DFT results

transition-state theory on rev-vdW-DF2//r2SCAN+rVV10 (no better than guessing on published processes) run on bare Si(100), with buckled dimers (p(2×2)) versus amorphous SiO2 with 4.1 OH per nm², initial uptake of GeH4 with no inhibitor, precursor at 10 Pa (remark: this method missed its lab check on sticking probabilities; first steps on ideal surfaces, not a film's selectivity; one patch of a glass that a learned potential made; the reference surface relaxed to a lower form; the slab has a lower form; this approach missed its lab check on selectivity; uptake on bare Si may be too low) finished: log10 of the uptake rate on bare Si over that on SiO2 (400 °C) = 10.5, log10 of the uptake rate on bare Si over that on SiO2 (500 °C) = 9.1, log10 of the uptake rate on bare Si over that on SiO2 (600 °C) = 7.3